At the harmonic transition-state theory on r2SCAN+rVV10//rev-vdW-DF2 level, CHCHCCH_ad → CHCHC_ad + CH_ad on NiSi(010) (Ni/Si-term., b < a < c) (remark: the same calculation in rev-vdW-DF2 missed its lab check on barriers; a much lower path may exist) shows a log10 of the forward rate constant in s⁻¹ at 200 °C of -6.2, a log10 of the forward rate constant in s⁻¹ at 300 °C of -2.9, a log10 of the forward rate constant in s⁻¹ at 400 °C of -0.6 and a log10 of the backward rate constant in site⁻¹ s⁻¹ at 300 °C and unit coverages of -4.8. At the r2SCAN+rVV10 level, H⁺ bound to O at the 180° (010) domain wall in orthorhombic Pca2_1 Hf0.5Zr0.5O2 (with the tetragonal pattern kept and the polar layers in register, cations ordered in planes that alternate along c, charge +1, defect at (0.25, 0.75, 0.25) of the non-polar parent's cell, 3-fold O site, one defect per 53 Å² of wall) (remark: the proton changes its anion as the wall passes) shows a min. H bond length (most stable DW site) of 0.97 Å, a QTAIM (Bader) net charge of H at its lowest-energy position at the domain wall of 0.57 e, a shortest bond length of H in the energetically favoured domain of 0.97 Å and a QB(H), lower-energy domain of 0.57 e. According to HSE06 on r2SCAN geometries, an O atom (bonded to 2 In, 1 Ga and 1 Zn at 1.92 to 2.27 Å) in low-density non-crystalline InGaZnO4 (mass density 5.53 g/cm³) (defect-free, quenched sample 5) (remark: such values missed their lab check; a learned potential made the glass; the sign means little, as η is near 1) has a ¹⁷O quadrupolar coupling constant C_Q of -1.95 MHz. According to r2SCAN+rVV10, the band of the symmetric N-H stretch of weakly hydrogen-bonded NH2 bonded to Si (one mode per cell) at the reacting site after the step N-H* + MoO2Cl2 → N-MoO2Cl* + HCl on (NH2 + H)/Si(100)-(2×1) with one pair on every dimer and all pairs oriented alike along the row (1.2 nm² cell) (remark: the product may have lower forms) has a harmonic frequency ω of 3505 cm⁻¹ and a harmonic frequency with H replaced by D of 2533 cm⁻¹.